1. amorphous SiO₂ with 4.1 OH per 100 Å² of surface, H2 adsorbed on a full inhibitor layer of (dimethylamino)trimethylsilane (bound by SiMe3(NMe2) + H* → SiC3H9* + C2H7N; 2.8 per nm²), supercell area of 1.45 nm²: optB88-vdW//r2SCAN+rVV10 (remark: r2SCAN+rVV10 missed its lab check on layers' densities and losses; one patch of a glass that a learned potential made; the slab has a lower form) energy change on adsorption of the intact molecule (negative if bound) -0.05 eV